First-principles data

1. gaseous LaCl3(OH2), name: aquatrichlorolanthanum: ωB97M-V without VV10//ωB97X-D3(BJ) (remark: not checked against measurements) mean static electronic polarizability 14.2 Å³
2. gaseous Cu(acac)(CO), name: (acetylacetonato)(carbonyl)copper: ωB97M-V without VV10//ωB97X-D3(BJ) (remark: not checked against measurements) mean static electronic polarizability 16.3 Å³
3. gaseous AlHCl, name: chlorohydridoaluminium: ωB97M-V without VV10//ωB97X-D3(BJ) (remark: not checked against measurements) mean static electronic polarizability 7.61 Å³
4. gaseous COF2, name: carbonyl fluoride: ωB97M-V without VV10//ωB97X-D3(BJ) (remark: not checked against measurements) mean static electronic polarizability 2.78 Å³